First-principles data

- copper indium telluride in #115, 2D slab, 3 layers: PBEsol+D3(BJ) ionisation energy 4.21 eV
- D022 vanadium trialuminide in #139, silicon-for-aluminum substitution (site 2 of 2), 1 in 27: LAK (remark: doubtful: it includes the strain energy of another functional's geometry) energy of substitution 0.42 eV
- Mo$_2$CuNiAl$_8$ in #123, tin-for-aluminum substitution, 1 in 16: PBE density of states within about 0.4 eV of the Fermi energy 0.200 states/eV per atom
- WPtNi (010) in #44, 5.6 Å film: PBEsol density of states within about 0.2 eV of the Fermi energy 1.436 states/eV per atom
- copper (110) in #225, 9.0 Å film: PBE density of states within about 0.2 eV of the Fermi energy 0.351 states/eV per atom
- Pb$_4$CdSTe$_4$ (11$\bar{2}$0) in #160, 8.8 Å film: SCAN electron affinity χ 3.78 eV
- In3PSb2 in I-4m2, (100) surface, 9.1 Å film: PBE average nearest-neighbor distance 2.716 angstrom, height difference between the highest and lowest nuclei in the film 7.538 angstrom, shortest nearest-neighbor distance 2.551 angstrom
- Sc$_2$PCl$_2$I, 2D slab: RPBE ionisation energy 4.76 eV
- V$_6$O$_7$F$_5$ in #38: PBE density of states within about 0.4 eV of the Fermi energy 0.493 states/eV per atom, spin polarisation in the vicinity of the Fermi level 99.41 %, maximum site-projected spin moment 2.026 μB
- AgAl$_3$ (010) in #12, 8.9 Å film: PBE+D3(BJ) surface energy σ 1.27 J/m^2
- Si$_3$C in #44, boron-for-silicon substitution (site 1 of 3), 1.85% B: r²SCAN length of lattice vector a 3.366 angstrom, lattice parameter b 11.53 angstrom, c-axis length 6.048 angstrom, average distance from the dopant atom to the nearest neighboring atom 1.730 angstrom, relative change in mean atomic volume -1.352 %
- Al$_2$B$_4$P$_5$N in #21: r²SCAN hole eff. mass (directional harmonic avg.) 0.404 m0, enthalpy of mixing ΔH$_{mix}$ from the I$\bar{4}$m2 end members AlB$_2$N$_3$ and AlB$_2$P$_3$ 287.6 meV/atom